Simulation summary

Within r2SCAN meta-GGA, an O-vacancy defect close to the Al<sub>2</sub>O<sub>3</sub>-on-GaAs(001) interface (GaAs termination: Ga) (0.1 Å into the amorphous Al2O3 from interface 2, the lower cation-terminated (001) face of GaAs against Al2O3, at a site bonded to 1 Al + 2 Ga) (remark: one site in one model; shallow levels aren't counted; a lower structure may be missing) is found to have a thermodynamically stable charge state for E<sub>F</sub> at the GaAs valence band maximum of 2 e and a stable defect charge state at E<sub>F</sub> = E<sub>C</sub> of GaAs of 0.00 e.
interstitial H near the interface of pseudomorphic Al0.25Ga0.75As on GaAs(001) (2.8 Å into the Al0.25Ga0.75As from interface 1, bonded to 1 As + 1 Ga at charge +1, bonded to 1 Al at charge -1) was studied in HISS (remark: one site in one model; shallow levels aren't counted; its depth differs with its charge), where its thermodynamically stable charge state for E<sub>F</sub> at the GaAs valence band maximum equals 1 e and its stable defect charge state at E<sub>F</sub> = E<sub>C</sub> of GaAs equals -1 e.